Computed values

Au1 Pd2 Pt4 (No. 12) | DFT-r2SCAN | Pd quadrupolar asymmetry parameter η<sub>Q</sub>: 0.19 | Au-site V<sub>zz</sub>: 1.69 ×10²¹ V/m² | Au quadrupolar asymmetry parameter η<sub>Q</sub>: 0.01
Bi1 F6 Fe1 (No. 148) | r²SCAN+SOC | MAE/V: 0.070 MJ/m³ | E<sub>MAE</sub>: 0.053 meV per magnetic atom
Mn4 Ni1 O8 (No. 12) | r²SCAN+U shifted to the HSE06 gap | E<sub>onset</sub> (direct absorption, α = 10/μm): 4.11 eV
O6 Sb1 Sc1 Ti1 (No. 163), Al<sub>Ti</sub> center, optimal growth conditions for forming the defect | r²SCAN with HSE06 band edges (remark: further charges may be stable) | formation energy at the VBM for charge state 0: 1.35 eV